{"compound": "Ga2MnSe3Te", "space_group": "P1, No. 1", "method": "r²SCAN+rVV10", "nearest-neighbour Ga–Se distance [Å]": 2.42, "nearest-neighbour Mn–Se distance [Å]": 2.53, "nearest-neighbour Ga–Te distance [Å]": 2.60}
{"compound": "AgCrF4O", "space_group": "P-1, No. 2", "method": "r²SCAN+U", "nearest-neighbour Cr–O distance [Å]": 1.78, "nearest-neighbour Cr–F distance [Å]": 1.87, "nearest-neighbour Ag–F distance [Å]": 2.10}
{"compound": "Cu2GeHgS2Te2", "space_group": "Fmm2, No. 42", "method": "r2SCAN", "nearest-neighbour Ge–S distance [Å]": 2.29, "nearest-neighbour Cu–S distance [Å]": 2.33, "nearest-neighbour Cu–Te distance [Å]": 2.57, "nearest-neighbour Hg–S distance [Å]": 2.71}
{"compound": "As2TeSe2", "space_group": "R3m", "method": "r²SCAN+rVV10", "nearest-neighbour As–Se distance [Å]": 2.64, "nearest-neighbour As–Te distance [Å]": 2.78}